Simulation summary

Within LDA on r2SCAN+rVV10 geometries, an unsupported (101) nanosheet comprising 6 cationic layers of t-HfO2 (P42/nmc) (indexed on a 3.6 × 3.6 × 5.2 Å cell, bare, doped with 2 Y for Hf and 1 O vacancy per 45 Å² cell, dopants in the outermost cation layer) (remark: the same calculation in r2SCAN+rVV10 missed its lab check; the doped film is only metastable; the doped film is only metastable with the dopants in the middle) is found to have a segregation energy from the film's middle (negative if favorable) of -0.632 eV per Y. a free-standing (100) film of 6 cation layers cut from polar orthorhombic (Pca21) Hf0.5Zr0.5O2 (polar axis c, Hf and Zr in alternate planes, 1×2 cell, bare, doped with 2 Y for Hf and 1 O vacancy per 51 Å² cell, dopants in the outermost cation layer at the face with the lower vacuum level before doping) was studied in one-shot HSE06 on r2SCAN+rVV10 orbitals and geometries (remark: the same calculation in r2SCAN+rVV10 missed its lab check; the doped film is only metastable; the doped film is only metastable with the dopants in the middle), where its segregation energy from the film's middle (negative if favorable) equals -0.378 eV per Y. an unsupported (101) nanosheet comprising 6 cationic layers of t-ZrO2 (P42/nmc) (indexed on a 3.6 × 3.6 × 5.2 Å cell, bare, doped with 2 Y for Zr and 1 O vacancy per 45 Å² cell, dopants in the second cation layer) was studied in one-shot HSE06 on r2SCAN+rVV10 orbitals and geometries (remark: the same calculation in r2SCAN+rVV10 missed its lab check; the doped film is only metastable with the dopants in the middle), where its segregation energy from the film's middle (negative if favorable) equals -0.437 eV per Y.